Computed values

HSE06 on r2SCAN geometries gives an O atom (bonded to 2 In and 2 Zn; 2.66 Å from the defect) at an O vacancy (charge +2; the missing O was bonded to 3 In and 1 Ga; nearest metals In at 2.0 Å, Ga at 2.2 Å, In at 2.4 Å, In at 2.8 Å and Zn at 3.5 Å) in low-density non-crystalline InGaZnO4 (mass density 4.75 g/cm³) (remark: such values missed their lab check; a learned potential made the glass) a ¹⁷O C_Q of -4.18 MHz.